First-principles data

L21 SnPd₂Hf by PBEsol+D3(BJ)-ATM -> wavenumber of the lowest-lying optical phonon at the Brillouin zone centre (negative if imaginary) 99.78 cm-1